DFT results

We ran HSE06 on Ge on Zr's site next to Ge on Zr's site in monoclinic ZrO2 [P21/c] (charge +1, spin 1/2, about Ci symmetry, nucleus: Zr with 7 O at 2.01 to 2.31 Å, 2.26 Å from the atom with the most spin, mean of 2 alike) (remark: the isotropic part lacks core polarization) and found that its axial ⁹¹Zr hyperfine coupling b (A∥ = a + 2b) is -0.93 MHz.